DFT results

DFT (LDA) gives Ba3 Ca1 Mg2 in P4/mmm, no. 123 a density of states within about 0.2 eV of the Fermi level of 1.115 states/eV per atom.
r2SCAN+rVV10 gives Ga2 Se2 Te1 in R-3m, no. 166 (in the unit cell of Sb2Se2Te) a density of states within about 0.2 eV of the Fermi level of 0.520 states/eV per atom.